hydroxylated MgO(111) with 13.1 bridging OH/nm², plus 8.7 adsorbed HF/nm², in-plane supercell area: 0.92 nm2
functional: r²SCAN+rVV10
remark: a rebuilt layer, which a real surface needn't reach; from a provisional projection
F-Mg ICOHP (avg.), added F attached to 3 Mg: -1.26 eV
ICOBI_avg (F–Mg) for added F with 3 F–Mg bonds: 0.10